Calculated properties

Al₂Ti₈C₃N₃ (space group P3m1), niobium substituting for titanium (site 4 of 8), 4.17% Nb; DFT (r2SCAN); lattice constant a: 3.028 Å; c-axis length: 23.53 Å; mean distance between the dopant and its 3 nearest neighbours: 2.162 Å; change in average atomic volume: 0.326 %
Zn₂Ag₂La(100) slab (space group I4/mmm), 8.5 Å film; HSE12s (remark: doubtful: it includes the strain energy of another functional's geometry); specific surface energy: 0.84 J m-2
GeSbTe₃ (space group P2₁/m); r²SCAN+rVV10; average volume per atom: 30.4 Å^3/atom
NiPt₃AgFe₅ (space group Pmm2); DFT (r2SCAN) (remark: doubtful: it includes the strain energy of another functional's geometry); mixing enthalpy with respect to Pmmm Fe₅Pt₄Ni and Pmmm Fe₅Ag₄Ni: -13.02 meV/atom
AlNiPt₂Co₂, (010) surface slab, about 7 Å thick (on the ordered crystal's own axes), with Fe for the outermost Al; hybrid DFT (HSE06); mean density of states in a window of roughly ±0.2 eV centred on EF: 0.263 states/eV per atom; degree of spin polarisation around EF: -16.29 %; largest local magnetic moment (spin contribution): 3.385 μB
IrTaSr (space group P4/nmm); DFT (PBEsol); average volume per atom: 24.8 Å^3/atom
Cs₂I₃Br (space group Cm); hybrid DFT (HSE06) (remark: doubtful: the cell and its end members may not have kept one structure); mixing enthalpy with respect to C2/m CsBr₂ and C2/m CsI₂: -23.25 meV/atom
ZrHfY₂N₄ (space group P2/m); DFT (r2SCAN) (remark: doubtful); mean density of states in a window of roughly ±0.4 eV centred on EF: 0.262 states/eV per atom
PtFe₃(0001) slab (space group P6₃/mmc), 19.2 Å film; DFT (PBEsol); net magnetic moment μ: 2.05 μB/atom
Al₂Cu₂Se₂TeS (space group P1); DFT (r2SCAN); me*: 0.21 mₑ
Sn₃HfS₇Se (space group Cm), arsenic substituting for sulfur (site 5 of 7), 1 in 14; SevenNet-l3i5+D3(BJ) (machine-learned potential); substitutional energy: 1.66 eV
Y₃LaAs₄ (space group Cmmm), neutral lanthanum antisite on the yttrium site (site 1 of 2), 32-atom cell, from the pure elements; hybrid DFT (HSE06) (remark: doubtful: it includes the strain energy of another functional's geometry); formation energy: 0.29 eV
Mo₂TaZrS₈ (space group P-6m2), neutral sulfur-site vacancy (site 3 of 4), 36-atom cell, from the pure elements; r²SCAN+rVV10 (remark: doubtful: the cells may differ in a second way, such as a distortion that only some of them made, so their differences needn't come from the stated change); formation energy: 3.57 eV
GaNi₃La₂Ge₄ (space group P-4m2), neutral native germanium interstitial, 30-atom cell, from the pure elements; DFT (PBEsol); formation energy: 2.46 eV
CuPd₂Hf (space group I4/mmm); DFT (PBEsol) (remark: without LO-TO splitting); highest Γ-point phonon frequency: 202 cm⁻¹
copper tetraborate (space group Cmcm), silicon substituting for boron (site 2 of 2), 1 in 16; DD-RSH-CAM (remark: doubtful: the run may have ended in a false, metastable or unconverged electronic or spin state); calculated widest gap in the density of states around EF: 5.102 eV; calculated energy gap between occupied and unoccupied states: 0.717 eV
Ga₂Cu₂ScCa(11-20) slab (space group P-3m1), 6.4 Å film; TASK; mean density of states in a window of roughly ±0.2 eV centred on EF: 0.556 states/eV per atom
Nb₃Ta₄ (space group R-3m); r²SCAN+SOC; average volume per atom: 18.0 Å^3/atom
ZrIn₃Y₃Te₈ (space group R-3m), neutral indium antisite on the yttrium site, 30-atom cell; hybrid DFT (HSE06); calculated energy gap between occupied and unoccupied states: 0.000 eV
In₂Pd₃As(100) slab (space group Cmc2₁), 11.6 Å film; DFT (r2SCAN); electron work function: 4.33 eV
CsF₂, (001) surface slab, about 11 Å thick; DFT (PBEsol); electron work function: 6.94 eV
Cd4SeS3 (space group Amm2); Stillinger-Weber (force field); B0: 59 GPa
Co3AuN (space group Pm-3m), Ga substituting for Au, 1 in 8; DFT (r2SCAN); mean density of states in a window of roughly ±0.4 eV centred on EF: 0.557 states/eV per atom; degree of spin polarisation around EF: -66.11 %; net magnetic moment of the simulation cell (spin only): 38.69 μB; largest local magnetic moment (spin contribution): 1.600 μB
Sr₄PSbI₂ (space group P2/m), germanium substituting for antimony, 1 in 4; r²SCANh; calculated widest gap in the density of states around EF: 1.152 eV; calculated energy gap between occupied and unoccupied states: 1.152 eV; net magnetic moment of the simulation cell (spin only): 1 μB; largest local magnetic moment (spin contribution): 0.275 μB